First-principles data

LDA run on SnTaNbO₆ (space group Cm, monoclinic) (remark: doubtful) finished: hole effective mass m_h* harmonically averaged over directions = 2.467 m_e
SOGGA run on ZrFeIrIn (space group F4̄3m, cubic), in the TiFeIrIn lattice finished: softest optical mode frequency at q = 0 (negative if unstable) = 210.5 cm-1
GGA-PBEsol run on Ta₂NbRh (space group P4/mmm, tetragonal) (remark: without LO-TO splitting) finished: highest optical phonon frequency at Γ = 244 cm-1
MACE-MPA-0 (machine-learned potential) run on ordered Ta₀.₂₅Nb₀.₇₅S₂ (space group C2/m, monoclinic) (remark: doubtful: it includes the strain energy of another functional's geometry) finished: formation energy from the elements = -0.99 eV/atom